Simulation summary

bcc W(100) on a cubic BaZrO3(100) substrate by r2SCAN+rVV10 with HSE06 band edges (remark: this method failed a lab check: a barrier's change between two metals on one substrate) → barrier height Φ_Bn 1.38 eV, barrier height Φ_Bp 3.30 eV
fluorite ThO2(110) on pyrochlore La2Zr2O7(110) by r2SCAN+rVV10 with HSE06 band edges → valence band offset of the film with respect to the substrate 0.291 eV, conduction band offset of the film with respect to the substrate 0.775 eV
Be5Zn7P8 (P-4m2, no. 115) by DFT-r2SCAN → formation energy from the elements -0.26 eV per atom
tetragonal Zr3GeO8(101) on top of orthorhombic SrSi6N8(110) by r2SCAN+rVV10 → shortest nearest-neighbour distance across the interface 1.67 Å
trigonal Sc2C(0001) on top of benitoite-type BaTiSi3O9(0001) by r2SCAN+rVV10 → shortest nearest-neighbour distance across the interface 2.10 Å, interface dipole Δ 0.463 eV
cubic InSb(110) on trigonal BaZnO2(10-10) by r2SCAN+rVV10 with HSE06 band edges → valence band offset of the film with respect to the substrate 2.34 eV, conduction band offset of the film with respect to the substrate -1.55 eV
Fm-3m RbF(100) on P63/mmc MoS2(0001) by r2SCAN+rVV10 with HSE06 band edges → valence band offset of the film with respect to the substrate -1.87 eV, conduction band offset of the film with respect to the substrate 4.43 eV
rhombohedral NiS(11-20) on top of cubic Li2Te(111) by r2SCAN+rVV10 → shortest nearest-neighbour distance across the interface 2.43 Å, interface dipole Δ 1.04 eV
hexagonal BeO(11-20) on top of olivine-type BeAl2O4(010), fit 2 by r2SCAN+rVV10 → work of separation 1.60 J/m^2, shortest nearest-neighbour distance across the interface 1.57 Å, interface dipole Δ 0.00654 eV
tetragonal ZrO2(001) on monoclinic SrSiO3(100), fit 2 by r2SCAN+rVV10 with HSE06 band edges → valence band offset of the film with respect to the substrate 0.310 eV, conduction band offset of the film with respect to the substrate -0.455 eV
1L-SnSe/VS2 by r2SCAN+rVV10 with HSE06 band edges (remark: this method failed a lab check: a barrier's change between two contacts, against spectra) → barrier height Φ_Bn 1.52 eV, barrier height Φ_Bp 0.0289 eV
fcc Al(111) on an orthorhombic CaBr2(110) substrate by r2SCAN+rVV10 with HSE06 band edges (remark: this method failed a lab check: a barrier's change between two metals on one substrate) → barrier height Φ_Bn 1.63 eV, barrier height Φ_Bp 4.25 eV
amorphous SiO2/HfO2 stack with an oxide layer whose cations are 75% barium and 25% dysprosium by DFT-r2SCAN (remark: a learned potential made the glass) → extra thickness 2.96 Å, energy difference ΔE per cation relative to the parent oxide crystal -1.11 eV
fcc Al(111) on an antifluorite Na2Te(111) substrate by r2SCAN+rVV10 with HSE06 band edges (remark: this method failed a lab check: a barrier's change between two metals on one substrate) → barrier height Φ_Bn 1.28 eV, barrier height Φ_Bp 1.44 eV
Heusler Co2FeSi(110) on top of cubic CdF2(110), fit 2 by r2SCAN+rVV10 (remark: this method failed a lab check: work of separation) → work of separation 1.36 J/m^2
Na2FeAlO4 (P4_1, no. 76) by r2SCAN+U → maximum longitudinal piezoelectric stress coefficient 0.02 C m⁻², maximum longitudinal piezoelectric strain coefficient 0.1 pC/N, largest shear piezoelectric strain constant 0.6 pC/N, hydrostatic charge constant (d_h) 0.1 pC/N, minimum principal piezoelectric strain coefficient for a field along the polar axis 0.0 pC/N, largest thin-film transverse piezoelectric coefficient e31,f 0.03 C m⁻²
cubic SrF2(110) on cubic Mg2Sn(110), fit 2 by r2SCAN+rVV10 with HSE06 band edges → valence band offset of the film with respect to the substrate -7.10 eV, conduction band offset of the film with respect to the substrate 1.93 eV
Al0.875Ga0.125N/AlN on GaN(0001) by HSE06 + spin-orbit coupling (remark: this method failed a lab check: barrier for holes) → valence band offset of the first layer with respect to the second layer 0.0266 eV
Fm-3m LiI(100) on Pbcn Rh2S3(100) by r2SCAN+rVV10 → work of separation 0.832 J/m^2, shortest nearest-neighbour distance across the interface 2.46 Å, interface dipole Δ -1.20 eV
tetragonal Bi2O2Te(103) on trigonal BaMg2P2(0001) by r2SCAN+rVV10 with HSE06 band edges → valence band offset of the film with respect to the substrate 0.207 eV, conduction band offset of the film with respect to the substrate -1.35 eV
fcc Pd(100) on top of marcasite-type CuSe2(101) by r2SCAN+rVV10 → work of separation 2.42 J/m^2, shortest nearest-neighbour distance across the interface 2.38 Å, contact potential difference V_CPD -0.0419 eV
cubic ZnS(110) on fergusonite GdNbO4(010) by r2SCAN+rVV10 with HSE06 band edges (remark: 4f levels left out) → valence band offset of the film with respect to the substrate 2.28 eV, conduction band offset of the film with respect to the substrate 0.499 eV
Fm-3m LiF(100) on R-3m Ba2NF(10-14) by r2SCAN+rVV10 → work of separation 0.466 J/m^2, shortest nearest-neighbour distance across the interface 2.17 Å, interface dipole Δ 0.798 eV
hexagonal TaB2(0001) on top of tetragonal ZnSiAs2(101) by r2SCAN+rVV10 (remark: this method failed a lab check: work of separation) → work of separation 2.38 J/m^2